First-principles data

r2SCAN+rVV10 run on ClF3 adsorbed on the hydroxylated (0001) surface of wurtzite ZnO with 5.6 bridging OH per nm², coverage 0.92 per nm², intact (remark: partly dissociated, with a bond stretched by over 18%; the slab has an unscreened polarization field; at best metastable, as a reacted form is lower in r2SCAN+rVV10; a bond of the surface opens) finished: q_ads (Bader, net) = -0.56 e, vacuum level shift upon adsorption = 1.67 eV
DFT-r2SCAN run on a-InGaZnO4 (low density, 5.24 g/cc), Ga atom (bonded to 4 O; 3.93 Å from the defect) at an O vacancy with one H 2.6 Å away (charge -1; as H on metal; the missing O was bonded to 2 In and 2 Zn; the metals nearest to the vacant site are In at 1.6 Å, In at 2.0 Å, Zn at 2.2 Å, Zn at 2.3 Å and Ga at 3.4 Å) (remark: such values missed their lab check; a learned potential made the glass; metals trap two of the electrons, and in HSE06 such forms are almost never as stable as charge +1) finished: ⁷¹Ga C_Q = 12.4 MHz, η (EFG) = 0.83
HSE06-D3(BJ)//r2SCAN+rVV10 run on α-cristobalite SiO2(101) with 4.9 single silanols per nm², reaction Si-O-H* + SiCl4 → Si-O-SiCl3* + HCl (next cycle's ligand exchange; following O-H* + SiCl4 → O-SiCl3* + HCl and then O-SiCl3* + H2O → O-SiCl2(OH)* + HCl and then O-SiCl2(OH)* + H2O → O-SiCl(OH)2* + HCl and then O-SiCl(OH)2* + H2O → O-Si(OH)3* + HCl; the grafted Si is bonded to one O of the surface), 1.63 nm² cell finished: slab ε_LUMO referenced to the vacuum level (after the step, any evolved gas removed) = -1.63 eV
RPBE//rev-vdW-DF2 run on reaction Ti(CH3)Cl3* → TiCl3* + CH3* on Al-terminated γ-TiAl(110) precovered with 8.8 H per nm², 1.37 nm² cell finished: intrinsic activation energy of the surface step, from the adsorbed reactant = 0.75 eV, transition-state level on the energy profile, with the gas-phase reactant as zero = -0.61 eV, change in apparent activation energy relative to the clean surface, both measured from the gas phase = -0.13 eV
DFT-PBEsol run on columbium [Im-3m], Nb-site Al impurity at the edge dislocation (b = 1/2⟨111⟩), Burgers vector 1/2⟨111⟩, line along ⟨112⟩, glide plane (110), one defect per 8.0 Å of line finished: d_NN(Al) at the dislocation core = 2.60 Å, Löwdin charge on Al at the dislocation core = -0.56 e, distance of the lowest-energy site from the dislocation core centre = 0.8 Å, excess Voronoi volume of the lowest-energy site, evaluated in the undecorated dislocation core = -3.1 %
r2SCAN+rVV10 run on clean ZrN(100) surface with an adsorbed Ta_3 cluster, lowest flat-lying form finished: shortest Ta-Ta internuclear distance in the cluster = 2.62 Å, shortest adsorbate–N(surface) distance = 2.02 Å, cluster net charge from Bader analysis = -0.06 e, net Hirshfeld spin moment of the cluster = 1.9 Bohr magnetons, binding energy of the cluster to the surface, relative to the free cluster in the same frozen geometry (positive if bound) = 11.82 eV
optB88-vdW//rev-vdW-DF2 run on reaction Rh(C2H4)2(acac)* → Rh(CH3C(O)CHC(CH2)O)(C2H4)2* + H* on Rh(211) precovered with 5.6 Al per nm², 1.78 nm² cell, acac: acetylacetonate (remark: the same calculation in rev-vdW-DF2 missed its lab check on clean surfaces' barriers; it binds differently on the clean surface) finished: change in apparent activation energy relative to the clean surface, both measured from the gas phase = 0.09 eV
binary-encounter-Bethe (BEB) theory on G0W0 levels//ωB97X-D3(BJ) run on gaseous Ta(NEtMe)3, name: tris(ethylmethylamido)tantalum (remark: not checked against measurements) finished: k_ion (Maxwellian electrons, k_BT = 2 eV) = 6.2e-15 m³/s, k_ion (Maxwellian electrons, k_BT = 3 eV) = 2.3e-14 m³/s, k_ion (Maxwellian electrons, k_BT = 5 eV) = 9.1e-14 m³/s, k_ion (Maxwellian electrons, k_BT = 10 eV) = 3.6e-13 m³/s
PBEsol on HSE06 geometries run on quartz-type germanium oxide, defect pair of an aluminum substitutional on germanium and a nitrogen substitutional on oxygen (Al_Ge–N_O), charge 0, spin 1, about C1 symmetry, nucleus: Ge with 3 O at 1.73 Å and 1 N at 1.88 Å, 1.88 Å from the atom with the most spin (remark: the isotropic part lacks core polarization) finished: a_iso(⁷³Ge) = 14.5 MHz, uniaxial part (A∥ − A_iso)/2 of the Ge-73 hyperfine tensor = 0.46 MHz
PW6B95-D3(BJ)//ωB97X-D3(BJ) run on gas-phase RhF6 + Zn(C2H5)2 ligand-exchange product complex before dissociation into Rh(C2H5)F5 and Zn(C2H5)F, quartet (remark: not checked against measurements) finished: relative enthalpy ΔH at 298 K (isolated reactants taken as zero) = -533.3 kJ mol⁻¹
r2SCAN+rVV10 run on bare r-SnO2(110) (rutile phase), O atom (in C2H3O2; bonded to C, and to Sn of the surface; one of 2 alike) of reacted acetic acid (split into C2H3O2 (on Sn) and H (on O)), coverage 0.78 per nm² (remark: other products may be lower) finished: d(O–C) = 1.27 Å, bond length between adsorbate O and surface Sn = 2.12 Å, perpendicular height above the outermost heavy atom of the adsorbate-free substrate = 0.6 Å
LC-ωPBE run on SiO2 layer on Si0.5Ge0.5(001) strained to match silicon in-plane, Si dangling bond (backed by two Si and one Ge, a model of the Pb1 centre) near the interface, 1.0 Å into the Si0.5Ge0.5 from interface 1, total charge 0, reaction: Si• + HF → Si-F + H (remark: one path at one site in one model; the released atom ends up bonded, not free; not checked against measurements) finished: energy difference between final and initial states, E_f − E_i = 0.33 eV
r2SCAN ΔSCF on HSE06 geometries run on AlAs grown pseudomorphically on GaAs(001), Ga atom (bonded to 4 As at 2.46 Å; 2.1 Å into the GaAs from the interface) in a stack (remark: atoms' shifts narrowly missed their lab check; one small model of the interface) finished: ΔBE(Ga 2p) vs. the GaAs interior mean = 0.06 eV
DFT-r2SCAN run on gallium(III) antimonide [F-43m], in compression along [100], other stresses relaxed (remark: not checked against measurements) finished: ideal compressive strength (first maximum of the true stress) = 6.19 GPa, compressive engineering strain at peak stress = 18 %, normalised ideal strength σ_id/E = 0.097
RPBE-D3(0) on r2SCAN+rVV10 geometries run on one Br atom on free-standing graphene with one N_4V_2 centre (a divacancy whose 4 rim atoms are N), at the transition state for passing through (remark: the spin state depends on the k-mesh) finished: magnetic moment from the integrated net spin density = 0.92 Bohr magnetons
ωB97M-V/SMD//B3LYP-D4 with no outer waters run on Ti(C6H5O)(OH)(H2O)4²⁺ (aq), octahedral, singlet, ligand bound by 1 phenolic O; ligand, in any protonation state: phenolate finished: Wiberg bond index between Ti and the ligand's phenolic O = 1.17, Wiberg index W_Ti–OH = 1.18, minimum titanium–water Wiberg bond index = 0.31, largest Ti–water Wiberg bond order = 0.41
HSE06 ΔSCF run on SiO2-on-Si3N4 structure, Si atom (bonded to 1 O at 1.65 Å and 3 N at 1.72 to 1.76 Å; 3.0 Å from the defect's centre; 1.8 Å into the amorphous Si3N4 from the interface) at an N dangling bond (backed by two Si) with Se in place of the N (charge 0; 4.2 Å into the amorphous Si3N4 from the interface) in a stack (remark: atoms' shifts narrowly missed their lab check; one small model of the interface; the frozen core made Si's shifts 12% too large in test molecules) finished: ΔBE (Si 2p, same atom, with defect minus without) = 0.02 eV
DD-PBE0 on HSE06 geometries run on ferroelectric orthorhombic hafnium dioxide, defect pair of a magnesium substitutional on hafnium and a titanium substitutional on hafnium (Mg_Hf–Ti_Hf), charge -1, spin 1/2, about C1 symmetry, nucleus: O with 1 Mg at 2.08 Å and 2 Hf at 2.24 to 2.25 Å, with the most spin (remark: this charge is never the stable one; the electron may be partly the host's own) finished: a_iso(¹⁷O) = -44.6 MHz, A_dip(¹⁷O) (A∥ = A_iso + 2A_dip) = -124 MHz, ¹⁷O quadrupolar coupling constant C_Q = -14.1 MHz, spin-up minus spin-down electron count in the atom's Voronoi cell = 0.827 electrons
r2SCAN+rVV10 run on orthorhombic (Pca2_1) Hf0.5Zr0.5O2(001) ferroelectric capacitor with W(110) electrodes at zero bias, 8 cation planes thick, ordered alloy, bcc W strained to fit the film, abrupt single-domain model, polarization counted from cubic fluorite, with Ta in place of the metal of the electrode's first plane at its top interface, polarized away from the top interface, planes counted from the interface that the polarization points away from (remark: not checked against measurements) finished: Fermi-level density of states of cation layer 7 = 0.0078 per eV per cation, Fermi-level density of states of cation layer 8 = 0.20 per eV per cation
RPBE on r2SCAN geometries run on W [Im-3m], K migration by the vacancy mechanism, on W's site, paired with a vacancy of W (remark: the same calculation in r2SCAN missed its lab check on differences between solutes) finished: activation energy of diffusion with equilibrium vacancies = 4.25 eV, activation energy for diffusion with a frozen-in vacancy concentration = 1.01 eV
r2SCAN+rVV10 run on S vacancy near the interface of amorphous Al2O3 on single-layer MoS2, 1.5 Å into the monolayer MoS2 from interface 1, at a site bonded to 3 Mo (remark: one site in one model; one charge is only metastable; a broken-symmetry spin state; the same calculation in HSE06 missed its lab check) finished: CTL (-1/-2) referenced to the VBM of single-layer MoS2 = 1.83 eV
CCSD(T)//ωB97X-D3(BJ) run on the gas-phase dissociative ionization e⁻ + SiEt(NMe2)2 → Si(NMe2)2 + C2H5⁺ + 2 e⁻ (remark: not checked against measurements) finished: thermodynamic energy threshold E_thr at 0 K = 9.65 eV
LAK ΔSCF on r2SCAN geometries run on amorphous In-Ga mixed oxide with a molar In-to-Ga ratio of 2:1, hydroxyl's O at interstitial H (charge +1) (remark: a learned potential made the glass; without the cell's charged background, about 0.2 eV higher per unit of positive charge; some sites include a lasting rearrangement of the glass) finished: average O 1s BE shift for the 3 sites with 1 In and 1 Ga nearest neighbors (vs. the O mean in the defect-free film) = 1.54 eV, average O 1s BE shift for the 7 sites with 1 In and 2 Ga nearest neighbors (vs. the O mean in the defect-free film) = 1.80 eV
r2SCAN molecular dynamics run on initially bare Si(100), with buckled dimers (p(2×2)), after adding 13.5 Cl per nm², one impact of a neutral 25 eV Ar atom, incident along the normal, on a line that passes 1.76 Å from Cl 2.7 Å below the top and 1.50 Å from Si 7.7 Å below the top, slab at 0 K, at the moment of the greatest force on the projectile (remark: one trajectory, not a mean) finished: force felt by the impacting particle = 11.8 eV/Å, projectile distance to the closest silicon atom = 1.91 Å, instantaneous penetration depth of the projectile from the topmost host atom (negative above it) = 6.61 Å, instantaneous projectile kinetic energy = 4.85 eV